MACE-MPA-0 (machine-learned potential) predicts that the (010) surface of ZrCuGa (Pnma) (6.2 Å film) has a surface energy of 1.62 J m-2. TM predicts that Sc2FeAu (P4/mmm) has an electronic density of states near the Fermi level (within about 0.4 eV) of 0.545 states/eV per atom. DFT-HSE06 predicts that delafossite LaCuO2 (R-3m) has a theoretical width of the largest electronic gap close to E<sub>F</sub> of 3.874 eV and a theoretical E<sub>gap</sub> (HOMO-LUMO) of 3.874 eV. DFT-r2SCAN predicts that the (0001) surface of PuCl<sub>3</sub> (plutonium chloride) (P6<sub>3</sub>/m, hexagonal) (8.3 Å thin film) (remark: doubtful) has a WF of 5.53 eV. DFT-HSE06 predicts that the (001) surface of Mg2Au9 (C2/m) (18.7 Å film) has a theoretical band gap of 0.00 eV. DFT-r2SCAN predicts that the (001) surface of CaNiSi<sub>2</sub> (calcium nickel silicide) (Cmcm, orthorhombic) (5.8 Å thin film) has a theoretical band gap of 0.00 eV. DFT-r2SCAN gives the (100) surface of intermetallic CaCu<sub>9</sub>Cd<sub>2</sub> (P4/mbm, tetragonal) (4.1 Å thin film) a surface energy of 1.39 J m-2. DFT-r2SCAN predicts that a Cu atom occupying a Zn lattice site (site 4 of 4) in Mg4 S5 Se3 Zn4 (P3m1, trigonal) (1 of 12 replaced) (remark: doubtful: the moment doesn't fit the electron count, so bands are partly filled on this k-mesh) has a total magnetic moment per cell of 0.556 Bohr magnetons and a largest local spin magnetic moment μ<sub>spin</sub> of 0.207 Bohr magnetons. r2SCAN+SOC gives a Sb atom occupying a Si lattice site (6-fold site) in Zr<sub>2</sub>Ni<sub>12</sub>Si<sub>7</sub> (zirconium nickel silicide) (P-3, trigonal) (1 of 14 replaced) an electronic density of states near the Fermi level (within about 0.4 eV) of 0.516 states/eV per atom. DFT-HSE06 gives a neutral V-on-Cr antisite (14-fold site) in V2Cr3 (I4/mmm) (25-atom cell) an electronic density of states near the Fermi level (within about 0.4 eV) of 0.645 states/eV per atom. DFT-PBEsol gives a Pd atom occupying a Cr lattice site in intermetallic CrIr<sub>3</sub> (Pm-3m, cubic) (1 of 8 replaced) an electronic density of states near the Fermi level (within about 0.4 eV) of 0.838 states/eV per atom, a spin polarization ratio near the Fermi energy of 21.37 %, a total magnetic moment per cell of 6.54 Bohr magnetons and a largest local spin magnetic moment μ<sub>spin</sub> of 1.678 Bohr magnetons. DFT-PBEsol gives the (100) surface of Y<sub>2</sub>Sc<sub>5</sub>N<sub>7</sub> (yttrium scandium nitride) (C2/m, monoclinic) (10.2 Å thin film) an ionization potential (IP) of 2.94 eV. vdW-DF3-opt1 gives the (010) surface of ordered CdS<sub>0.75</sub>Te<sub>0.25</sub> (Cm, monoclinic) (6.4 Å thin film) an ionization potential (IP) of 5.95 eV. PBEsol+DMFT gives intermetallic Co<sub>4</sub>Ni<sub>8</sub>Cu (C2/m, monoclinic) a largest long-lived d-shell local moment in the paramagnetic state of 1.416 Bohr magnetons, a largest unscreened (instantaneous) d-shell local moment of 1.788 Bohr magnetons and an effective mass enhancement of 3.045. DFT-r2SCAN predicts that intermetallic TaTi<sub>3</sub>Cu<sub>6</sub>Ga<sub>2</sub> (Cm, monoclinic) has a formation energy per atom of -0.08 eV/atom. vdW-DF2 gives a Cl atom occupying a S lattice site (site 5 of 5) in Hg1 S5 Se1 Zn5 (P3m1, trigonal) (1 of 20 replaced) a theoretical width of the largest electronic gap close to E<sub>F</sub> of 0.519 eV and a theoretical E<sub>gap</sub> (HOMO-LUMO) of 0.000 eV.